Compound; Case; Functional; Remark; Fragmentation energy at 0 K [eV]
the gas-phase dissociation La(OH)(OiPr)2⁺ → La(OH)(OiPr)⁺ + OiPr; -; ωB97M-V//ωB97X-D3(BJ); not checked against measurements; 1.35
gas-phase dissociation Ti(OMe)4(SMe2)⁻ → Ti(OMe)3(SMe2) + OCH3⁻; -; ωB97M-V//ωB97X-D3(BJ); not checked against measurements; 2.91
the gas-phase dissociation PdCl2(cod)⁺ → PdCl(cod) + Cl⁺; cod: 1,5-cyclooctadiene; ωB97M-V//ωB97X-D3(BJ); not checked against measurements; 7.21
gas-phase dissociation V(NtBu)F3⁻ → VF3⁻ + NtBu; -; ωB97M-V//ωB97X-D3(BJ); not checked against measurements; 3.77
gas-phase dissociation Nb(tBu)F4⁺ → Nb(tBu)F3⁺ + F; -; ωB97M-V//ωB97X-D3(BJ); "not checked against measurements; the ion is at best metastable"; 3.59
gas-phase fragmentation of GaCl2(NiPr2)⁺ to neutral GaCl2 and a rearranged NiPr2⁺ ion; -; ωB97M-V//ωB97X-D3(BJ); "not checked against measurements; the ion is at best metastable"; -0.13
gas-phase dissociation SiF3(hmds)⁻ → SiF3⁻ + hmds; hmds: bis(trimethylsilyl)amido; ωB97M-V//ωB97X-D3(BJ); "not checked against measurements; the ion is at best metastable; a dipole-bound anion wouldn't show in this basis"; 2.10
the gas-phase dissociation Fe(C2Me2)(CO)4⁺ → Fe(CO)4⁺ + MeC≡CMe; C2Me2: 2-butyne; ωB97M-V//ωB97X-D3(BJ); "not checked against measurements; far from the other functionals; the double hybrid and the other functionals disagree; a ground state's spin is unsure"; 1.25
the gas-phase dissociation SeMe(NHtBu)⁺ → SeMe + NHtBu⁺ (rearranged); -; ωB97M-V//ωB97X-D3(BJ); "not checked against measurements; the ion is at best metastable"; -0.14
gas-phase dissociation Ni(OH)(hfac)⁻ → Ni(OH)⁻ + hfac; hfac: hexafluoroacetylacetonato; ωB97M-V//ωB97X-D3(BJ); "not checked against measurements; a ground state's spin is unsure"; 5.41
the gas-phase dissociation TiCl3(hmds)⁻ → TiCl3⁻ + hmds; hmds: bis(trimethylsilyl)amido; ωB97M-V//ωB97X-D3(BJ); not checked against measurements; 4.00
the gas-phase dissociation W(vtms)(CO)4⁺ (rearranged) → W(vtms)(CO)3⁺ + CO; vtms: vinyltrimethylsilane; ωB97M-V//ωB97X-D3(BJ); "not checked against measurements; far from the other functionals"; 1.28
gas-phase dissociation Zr(NH2)(NMe2)⁺ → Zr(NH2) + NMe2⁺ (rearranged); -; ωB97M-V//ωB97X-D3(BJ); "not checked against measurements; a ground state's spin is unsure"; 3.80
gas-phase dissociation Ni(vtms)(CO)3⁻ (rearranged) → Ni(CO)3⁻ + SiMe3(vinyl); vtms: vinyltrimethylsilane; ωB97M-V//ωB97X-D3(BJ); "not checked against measurements; the double hybrid and the other functionals disagree"; -0.04
gas-phase dissociation Ti(tBu)(OMe)3⁺ → Ti(tBu)(OMe)2⁺ + OCH3; -; ωB97M-V//ωB97X-D3(BJ); not checked against measurements; 3.29
gas-phase dissociation Cu(nacnac)(OH2)⁺ → Cu(OH2)⁺ + nacnac; nacnac: N,N'-dimethyl-2,4-pentanediiminato; ωB97M-V//ωB97X-D3(BJ); "not checked against measurements; a structure keeps a stray imaginary mode"; 3.71